DFT results

## tetragonal AgCsO (space group I4/mmm)
r²SCAN results
electron effective mass: 0.49 m_e

## trigonal HfSiC₂ (space group P3m1)
GLLB-SC results
remark: doubtful
electron effective mass: 0.85 m_e

## monoclinic ordered Sc₀.₂₅Ga₀.₅Al₀.₂₅N (space group Pm)
PBEsol results
electron effective mass: 0.27 m_e

## monoclinic ordered AlP₀.₂₅As₀.₇₅ (space group Pc)
r2SCAN+rVV10 results
remark: doubtful
electron effective mass: 0.31 m_e

## tetragonal ordered Cd₀.₅Zn₀.₅Te (space group P4̄m2), (001) biaxial strain, ε = -1%
PW91 results
electron effective mass: 0.07 m_e

## orthorhombic AlBN₂ (space group Pmm2), pressurized to 2 GPa
r2SCAN+D3(BJ) results
electron effective mass: 0.46 m_e

## orthorhombic GaScYN₃ (space group Imm2), pressurized to 15 GPa
GLLB-SC results
electron effective mass: 0.40 m_e

## monoclinic Al₂In₃BN₆ (space group Cm)
PBE results
electron effective mass: 0.18 m_e

## tetragonal CuLiO (space group I4/mmm)
GLLB-SC results
electron effective mass: 0.76 m_e

## TiO₂, two-dimensional (2D) nanosheet
PBE results
remark: doubtful
electron effective mass: 2.51 m_e

## cubic SnS₂ (space group Fd3̄m), +1.6% strain applied along the [111] axis
PBE results
electron effective mass: 0.40 m_e

## rhombohedral ordered Na₀.₅Li₀.₅BiO₃ (space group R3)
PBE results
electron effective mass: 0.39 m_e

## trigonal ordered AlAs₀.₅Sb₀.₅ (space group P3m1)
PBEsol results
electron effective mass: 0.12 m_e

## orthorhombic AuRbSe (space group Cmcm), (100) biaxial strain, ε = +0.8%
PW91 results
electron effective mass: 0.49 m_e

## monoclinic YGaIn₂N₄ (space group Pm), -2% strain applied along the [001] axis
r²SCAN results
electron effective mass: 0.15 m_e

## orthorhombic ZrSi₃O₈ (space group Fmm2), (100) biaxial strain, ε = -1.5%
r²SCAN results
electron effective mass: 0.69 m_e

## cubic Hf₃N₄, +2% biaxial strain in (111), no Poisson relaxation
PBE results
electron effective mass: 0.41 m_e

## tetragonal ScLaCaO₄ (space group I4mm)
PBEsol results
electron effective mass: 0.69 m_e

## cubic ordered BaHf₀.₂₅Zr₀.₇₅O₃ (space group Im3̄m), (001) biaxial strain, ε = +2%
LDA results
electron effective mass: 0.47 m_e

## tetragonal ordered Hf₀.₅Zr₀.₅Si₀.₅Ge₀.₅O₄ (space group I4̄m2)
r²SCAN results
electron effective mass: 1.67 m_e

## rhombohedral double perovskite TaBiBa₂O₆, (0001) biaxial strain, ε = -3%
PBE results
electron effective mass: 0.52 m_e

## tetragonal TiSnPb₂O₆ (space group P4/mmm)
r²SCAN results
remark: doubtful
electron effective mass: 0.77 m_e

## monoclinic ordered Sn₀.₇₅Ge₀.₂₅O₂ (space group C2/m), +3% biaxial strain in (001), no Poisson relaxation
PBEsol results
remark: doubtful: the gap is so narrow that the bands may be inverted
electron effective mass: 0.13 m_e

## MgSnSe2 (space group P4/nmm)
LDA results
remark: doubtful: the gap is so narrow that the bands may be inverted
electron effective mass: 0.37 m_e

## hexagonal ordered Na₀.₅Li₀.₅BaAs (space group P6̄2m), (101̄0) biaxial strain, ε = +3%
PBE results
electron effective mass: 0.16 m_e

## trigonal PbSiC₂ (space group P3m1), lattice parameters set to SnSiC₂ values
revPBE results
electron effective mass: 0.43 m_e

## Al5GaN6 (space group P4/mmm)
MS2 results
electron effective mass: 0.51 m_e

## chalcopyrite ZnSiP₂ (space group I4̄2d)
WC results
electron effective mass: 0.34 m_e
measured: electron mass 0.11 m_e (300 K, Hall effect)

## monoclinic PbSi₅Ge₆ (space group Cm)
r²SCAN results
remark: doubtful: the gap is so narrow that the bands may be inverted
electron effective mass: 0.22 m_e

## rhombohedral ScTlSe₂ (space group R3̄m)
r²SCAN results
remark: doubtful
electron effective mass: 0.89 m_e

## trigonal Zn₂CdS₃ (space group P3m1), -3.6% strain applied along the [11̄00] axis
PBE results
electron effective mass: 0.15 m_e

## orthorhombic AlB₃N₄ (space group Amm2), pressurized to 1.5 GPa
GFN1-xTB (tight binding) results
remark: doubtful: it relaxed to a cell whose proportions differ from the given one's by over 8%
electron effective mass: 1.21 m_e